Computed values

compound  space group  case  theory  net magnetization [μ_B/atom]
Re1 S1 Se1  No. 156  in the WSSe lattice  PBE+D3(BJ)  0.02